Computed values

Calculations on RhCd3O6 (R-3) with r²SCAN yield a largest atomic magnetic moment of 1.15 μ_B, a saturation magnetisation μ_0M_s of 0.27 T and a FM stabilisation energy against the most favourable competing order of 20 meV per magnetic atom.
With r2SCAN+rVV10, we obtain for V3Sb4 (C2/m) a largest atomic magnetic moment of 1.91 μ_B, a saturation magnetisation μ_0M_s of 0.00 T, a magnitude of the spin polarisation P at the Fermi energy of 0.00 % and a FM stabilisation energy against the most favourable competing order of -46.3 meV per magnetic atom.
With r²SCAN, we obtain for Be2FeSi (Fm-3m) a largest atomic magnetic moment of 1.59 μ_B, a saturation magnetisation μ_0M_s of 0.00 T, a magnitude of the spin polarisation P at the Fermi energy of 0.00 % and a FM stabilisation energy against the most favourable competing order of -127.8 meV per magnetic atom.
Calculations on Fe3Ta (P4/mmm) with r²SCAN (remark: the magnetic order is undecided) yield a largest atomic magnetic moment of 2.87 μ_B, a saturation magnetisation μ_0M_s of 1.31 T, a magnitude of the spin polarisation P at the Fermi energy of 4 % and a FM stabilisation energy against the most favourable competing order of 0.0 meV per magnetic atom.